compound  case  functional  remark  energy change from the isolated neutral site and gaseous HF to the final state [eV]
V_O near the interface of HfO₂/SiO₂ on Si₀.₅Ge₀.₅(001) pseudomorphically strained to Si  0.3 Å into the Si0.5Ge0.5 from interface 1, the upper (001) face of Si0.5Ge0.5 against SiO2, total charge 0, reaction: Si-Si + HF → Si-F + H-Si  r²SCAN  one path at one site in one model; an end point may not be fully relaxed; not checked against measurements  -0.48
regular Hf-O bond near the interface of HfO2/nitrided SiO2 on Si(001)  1.1 Å into the amorphous SiO2 from interface 2, the first interface of SiO2 with HfO2, total charge 0, reaction: Hf-O + HF → Hf-F + H-O  r²SCAN+rVV10  one path at one site in one model; may include a change elsewhere in the stack; the end is hardly a minimum; not checked against measurements  1.11